Simulation summary

According to HSE06, ZrTe [P-6m2, hexagonal] (+3% axial strain along [1-100] at fixed cross-section) has a calculated E_gap of 0.0 eV.
At the HSE06 level, WSTe [P2/m, monoclinic] (lattice parameters set to TiSTe values) shows a density of states N(E) averaged over approximately E_F ± 0.2 eV of 0.319 states/eV per atom.